First-principles data

Experiment gives unstrained ZnO (wurtzite, P63mc) a thermal conductivity of 0.54 W/(cm K) (approximate value). Calculations on B3 zinc(II) oxide (+3.38% shear strain between [001] and [110]) with PET-OMat-S (machine-learned potential) yield an isotropic average of the lattice thermal conductivity tensor at 300 K of 50.61 W/m-K and a Tr(κ_L)/3 at 300 K with zero isotopic mass variance of 55.62 W/m-K.
With optB88-vdW, we obtain for Al3N2P in P3m1 (+3% shear strain between [0001] and [11-20]) a D(E) averaged from about 0.4 eV below to about 0.4 eV above E_F of 0.047 states/eV per atom.
With optB88-vdW, we obtain for CdCuOS in P4/nmm, no. 129 a V/N of 16.5 Å³/atom.
Calculations on RuPd5GeSi2 in Amm2, no. 38 with DFT (r2SCAN) yield a ΔE_f of -0.51 eV per atom.
Calculations on Mg2ScNbO6 in R3, no. 146 with optB86b-vdW yield an average electron effective mass of 2.15 m0.
Calculations on Sc2AsTe in P6_3/mmc, no. 194 with MN15-L yield a D(E) averaged from about 0.2 eV below to about 0.2 eV above E_F of 0.483 states/eV per atom.
With DFT-PBEsol, we obtain for SrMg2Sn2 in I4/mmm (+2.4% uniaxial strain along [110]) a min. optical phonon freq. at Γ (imag. as negative) of 34.90 cm-1.
With r2SCAN+D3(BJ), we obtain for BaBi2O4 in C2/m, no. 12 (at 1.5 GPa) a min. optical phonon freq. at Γ (imag. as negative) of 42.97 cm-1.
With SevenNet-l3i5 (machine-learned potential), we obtain for SnGeSi in P3m1, no. 156 a min. optical phonon freq. at Γ (imag. as negative) of 47.34 cm-1.
With DFT-PBEsol, we obtain for NiCu3Ag2 in P-3m1, no. 164 (+2% uniaxial strain along [0001]) a min. optical phonon freq. at Γ (imag. as negative) of 45.79 cm-1.
With r2SCAN+D3(BJ), we obtain for CsRbNa2Cd2O4 in Cm, no. 8 a ΔE_f of -1.33 eV per atom.
With BEEF-vdW, we obtain for KDyTe2 in R-3m, no. 166 a D(E) averaged from about 0.2 eV below to about 0.2 eV above E_F of 1.754 states/eV per atom, a mean Fermi velocity ⟨v_F⟩ of 0.735 10⁵ m/s, a spin polarisation in the vicinity of the Fermi level of -85.25 % and a largest single-site spin moment (m_max) of 4.580 Bohr magnetons.